Ti2GeC MAX phase in P63/mmc
functional: DFT-r2SCAN
adhesion work on the Ru(0001) surface (r2SCAN meta-GGA): 5.00 J/m²
r2SCAN wetting ratio with Ru(0001): 0.888